At the CAM-B3LYP level, tin-site germanium (Ge_Sn) in As2 Hg1 Sn1 (I-42d) (substitution level 1/8) (remark: doubtful) shows a calculated largest eigenvalue gap in the neighborhood of the Fermi level of 1.049 eV and a calculated energy gap between occupied and unoccupied states of 1.049 eV.
According to r2SCAN+D3(BJ), boron-site tin (Sn_B) in B1 C4 Cu1 N4 (P-43m) (substitution level 1/4) has a cell spin magnetic moment of 1 Bohr magnetons and a maximum local spin moment of 0.039 Bohr magnetons.
At the hybrid DFT (HSE06) level, P1 Rh1 Ti1(10-10) (P-62m) (film 16.2 angstroms in thickness) shows a D(E) averaged from about 0.2 eV below to about 0.2 eV above EF of 0.441 states/eV per atom.
At the Stillinger-Weber (force field) level, Cd2Hg8Se3STe6 (Pm) shows an isotropic shear modulus μ (Hill approximation) of 17.20 GPa, an E_VRH of 45.97 GPa, a maximum phonon frequency at Γ (simulation cell) of 315.1 cm-1, an enthalpy of mixing ΔH_mix from the R3m end members CdHg4Se2Te3 and CdHg4S2Te3 of 0.075 meV atom⁻¹, a Poisson's ratio (Voigt–Reuss–Hill average) of 0.337 and a polycrystalline longitudinal elastic wave velocity vl of 3.020 km s⁻¹.
According to DFT-LDA, Mo1 Ta1(110) (Pmmm) (film 11.7 angstroms in thickness) (remark: doubtful: it includes the strain energy of another functional's geometry) has a surface energy per unit area of 3.49 J m-2.
According to hybrid DFT (HSE06), Sb substituting for Se (site 1 of 3) in Cd4Se3Te (Pc) (1 in 12) (remark: doubtful: it includes the strain energy of another functional's geometry) has a substitution energy of 2.53 eV.
According to WC, a neutral Ge vacancy (site 2 of 2) in La8Ge5Te (I-4) (28-atom cell, from the pure elements) (remark: doubtful: it includes the strain energy of another functional's geometry) has an energy of formation of 2.99 eV.
At the DFT (PBEsol) level, the (110) surface of Ti2MoCu (P4/mmm) (6.7 Å film) shows a surface energy per unit area of 2.26 J m-2.
According to DFT (PBEsol), a neutral rhodium-site vacancy (V_Rh) (8-fold site) in Al4 Ni1 Rh2 Ru1 (P4mm) (32-atom supercell) has a D(E) averaged from about 0.4 eV below to about 0.4 eV above EF of 0.367 states/eV per atom.
At the hybrid DFT (HSE06) level, Cu1 Ni1 O7 V2 (Cc) shows a calculated band gap of 3.05 eV.
According to DFT (r2SCAN), the (101) surface of VRh (P4/mmm) (10.8 Å film) (remark: doubtful: the cells may differ in a second way, such as a distortion that only some of them made, so their differences needn't come from the stated change) has a vacuum work function of 4.50 eV.
According to DFT (r2SCAN), titanium-site gallium (Ga_Ti) in C1 Ti2 (I41/amd) (substitution level 1/16) has a substitution energy of 2.11 eV.